Within r²SCAN and HSE06, CrSrSeO6 [C2, no. 5] is found to have an elastic constant C44 of 41.6 GPa, an elastic constant C55 of 46.0 GPa, an elastic constant C66 of 51.1 GPa, an elastic constant C15 of 21.6 GPa, an elastic constant C25 of -20.7 GPa and an elastic constant C35 of 2.9 GPa. CuGd3SiS7 [P6_3, no. 173] was studied in r²SCAN and HSE06, where its elastic constant C11 equals 132 GPa, its elastic constant C12 equals 41.9 GPa, its elastic constant C13 equals 53.0 GPa, its elastic constant C33 equals 101 GPa and its elastic constant C44 equals 39.7 GPa.